First-principles data

Calculations on Rb₆PbF₁₂ (space group R3̄) with DFT-r2SCAN yield a N(EF) of 0.77 per eV per atom.
With DFT-r2SCAN, we obtain for VMoPd₃ (space group C2/m) a N(EF) of 0.81 per eV per atom.
With DFT-r2SCAN, we obtain for Ti5Cr7 (space group P-3m1) a N(EF) of 0.76 per eV per atom.
Calculations on La₂Ni₄GaSi (space group P3̄m1) with DFT-r2SCAN yield a N(EF) of 0.72 per eV per atom.
With DFT-r2SCAN, we obtain for Ba₂Cu₄SnGe₃ (space group P4̄m2) a N(EF) of 0.45 per eV per atom.
Calculations on Y₃Ru₄Ge₁₃ (space group Pm3̄n) with DFT-r2SCAN yield a N(EF) of 0.31 per eV per atom.
With DFT-r2SCAN, we obtain for Zr8CN2 (space group C2/m) a N(EF) of 0.42 per eV per atom.
Calculations on La₂AuGa₃ (space group Pmm2) with DFT-r2SCAN yield a N(EF) of 0.65 per eV per atom.
With DFT-r2SCAN, we obtain for Y₃NbN₄ (space group Cmmm) a N(EF) of 0.23 per eV per atom.
With DFT-r2SCAN, we obtain for V₃Rh₃Pt₂ (space group Immm) a N(EF) of 0.65 per eV per atom.
With DFT-r2SCAN, we obtain for RhIr₇ (space group Fm3̄m) a N(EF) of 0.92 per eV per atom.
With DFT-r2SCAN, we obtain for Ta₁₅Ru (space group Pm3̄m) a N(EF) of 1.11 per eV per atom.
With DFT-r2SCAN, we obtain for SrIrGa₂ (space group Cmcm) a N(EF) of 0.48 per eV per atom.
With DFT-r2SCAN, we obtain for HfV3C2As2 (space group P3m1) a N(EF) of 0.31 per eV per atom.
With DFT-r2SCAN, we obtain for ErPd₂Ge (space group Pnma) a N(EF) of 0.30 per eV per atom.
With DFT-r2SCAN, we obtain for Sr₅Ir₃O₁₂ (space group P6̄2m) a N(EF) of 0.19 per eV per atom.
Calculations on ScFe₃Co₈Ga₄ (space group R3̄m) with DFT-r2SCAN yield a N(EF) of 0.42 per eV per atom.
With DFT-r2SCAN, we obtain for Rh₂Zn₂Ga (space group P4/mbm) a N(EF) of 0.31 per eV per atom.
Calculations on Ba₂RhZn₆ (space group P3̄m1) with DFT-r2SCAN yield a N(EF) of 0.49 per eV per atom.
With r2SCAN+rVV10, we obtain for TaSe (space group R3̄m) a N(EF) of 0.34 per eV per atom.
With DFT-r2SCAN, we obtain for Sr₂CuAu₄Ga₃ (space group P4̄m2) a N(EF) of 0.44 per eV per atom.
With DFT-r2SCAN, we obtain for Sr₂Ru₅Ga₉ (space group I4/mmm) a N(EF) of 0.39 per eV per atom.
Calculations on Y₈CoAu₂ (space group C2/m) with DFT-r2SCAN yield a N(EF) of 0.68 per eV per atom.
Calculations on ThPuP2 (space group R-3m) with DFT-r2SCAN yield a N(EF) of 0.23 per eV per atom.